First-principles data

Sc$_3$Zr (11-20) surface in P-6m2, thickness t = 9.8 Å by HISS -> electronic DOS in a window of about ±0.2 eV centered on the Fermi energy 0.987 states/eV per atom
Ti$_5$Ni$_3$ (110) surface in P4/mmm, thickness t = 6.3 Å by LDA -> calculated band gap 0.0 eV
HfTiFe2Ir2Ga2 in P-4m2, neutral Hf-on-Fe antisite, 32-atom cell by GGA-PBEsol -> electronic DOS in a window of about ±0.4 eV centered on the Fermi energy 0.421 states/eV per atom, degree of spin polarisation around E$_F$ 25.12 %, total spin moment m$_s$ of the cell 2.013 μB, largest local magnetic moment (spin contribution) 0.359 μB
Ti$_3$In in Pm-3m by HSE (remark: doubtful) -> mean Fermi velocity ⟨v$_F$⟩ 2.780 10⁵ m/s
LaZrPd$_2$Sb$_2$ in P-3m1 by optB86b-vdW -> electronic DOS in a window of about ±0.2 eV centered on the Fermi energy 0.553 states/eV per atom
Hf$_3$SnSe$_6$Te$_2$ in Cm, nanosheet, thickness 1 layer by r2SCAN+D3(BJ)+SOC (remark: doubtful) -> work function φ 5.5 eV
CaZnAsH (11-20) surface in R-3m, thickness t = 6.1 Å by GGA-PBEsol -> ionisation energy 4.1 eV
ordered W$_{0.25}$Mo$_{0.75}$S$_{0.75}$Se$_{1.25}$ in Pm, Cl dopant on a S site (ClS) (site 1 of 3), 1 out of 6 by r2SCAN+rVV10 -> ΔE$_{sub}$ 1.1 eV
Sr3Mg2Au3Sn in Amm2 by r²SCAN -> V/N 26 Å³/atom
Pd$_7$GaAs$_2$ in I4/mmm, neutral Pd interstitial (Pd$_\text{i}$), 30 atoms per supercell by r²SCAN -> electronic DOS in a window of about ±0.4 eV centered on the Fermi energy 0.358 states/eV per atom
Ba2YS3 in P-3m1 by PET-OMAD-S (machine-learned potential) (remark: without LO-TO splitting) -> ω$_{max}$(Γ) 256 1/cm
Cr2O3 in Immm, (010) surface, 7.7 Å film by TPSS (remark: not the ground state) -> largest local magnetic moment (spin contribution) 2.862 μB